Calculated properties

Q: What does PBE+D3(BJ) give for VInS2Se2 (P-6m2)?
A: The theoretical electronic band gap is 0.00 eV.

Task: estimate the GGA-PBE result for cubic rubidium zinc fluoride (biaxially strained by +1.5% in the (111) plane, cell otherwise fixed).
Answer: effective mass of electrons 0.42 m₀